hexagonal TcIr in P-6m2 by DFT (r2SCAN) → bulk modulus 362 GPa
Mg2As2O7·2H2O in P21/c, interstitial N by DFT (r2SCAN) (remark: with one O atom pushed out of its site) → volume that one added N atom takes up 17.7 Å³
rhombohedral Mg3Ag4Ga(01-18) slab in R-3m by DFT (r2SCAN) → surface energy 0.86 J/m²
triclinic Ga7Ru(BF4)8 in P1 by r2SCAN0 → volume 14.8 Å³ per atom
tetragonal Nb2OsB2 in P4/mnc by DFT (r2SCAN) → density 11.05 g/cm³, energy above competing phases 23 meV/atom, cohesive energy 7.31 eV/atom, states at Fermi level 0.45 per eV per atom
Bi2O2S in Pnnm by DFT (r2SCAN) → density 8.87 g/cm³, energy above competing phases -29 meV/atom, cohesive energy 3.68 eV/atom
Mg3Bi4Sb2 in P-1 by r2SCAN+rVV10 → net moment 0.00 μB per atom
trigonal NiSi35C36 in P3m1 by DFT (r2SCAN) → energy of formation -0.23 eV per atom